| Formula | Symmetry | Method | Result |
|---|---|---|---|
| spinel zinc aluminum selenide | - | r2SCAN+rVV10 | E_f -1.0 eV atom⁻¹ |
| monoclinic Cl2 Ga2 O4 Sn1 | C2/m | r2SCAN+rVV10 | theoretical density 4.61 g/cm³; crystal binding energy relative to isolated atoms 4.40 eV atom⁻¹ |